crystal; symmetry; system; theory; remark; result
Ba1 Ge1 Pt1; No. 198; -3% isotropic strain within the (001) plane; TPSS; -; DOS within ~0.4 eV of E_F 0.295 states/eV per atom
Ag1 Au1 S1; No. 1; P1 configuration, 62% heteroatomic pairs; rev-vdW-DF2; -; electron effective mass 0.37 m0
Ba3 Hf1 O9 Sc2; No. 164; -1% isotropic strain within the (0001) plane; MVS; -; DOS within ~0.4 eV of E_F 0.786 states/eV per atom
Cr1 Mo2 N4 Nb1; No. 156; in the HfMo2CrN4 lattice; LDA; -; DOS within ~0.2 eV of E_F 0.591 states/eV per atom
Cd2 Pt1 S1 Se2; No. 164; -; r2SCAN; -; "reflectivity at 589 nm 32.26 %; real part of the complex refractive index at 589 nm 2.946; extinction coefficient κ (λ = 589 nm) 1.351; real part of the complex refractive index at 193 nm 1.443; extinction coefficient κ (λ = 193 nm) 1.816"
Hf3 Se1 Te2; No. 155; -; M06-SX; -; computed band gap 0.00 eV
CdIn8; I4/mmm; -; MS-B86bl; doubtful: it includes the strain energy of another functional's geometry; formation energy from the elements 0.02 eV per atom
CsCl-type CoSi; Pm-3m; +1% uniaxial strain along [111], other dimensions held; PBEsol+DMFT; -; "maximum dynamically screened moment of a d shell in the paramagnetic state 0.259 μB; max. instantaneous d moment 1.314 μB; ratio of the quasiparticle effective mass to the band mass 1.458"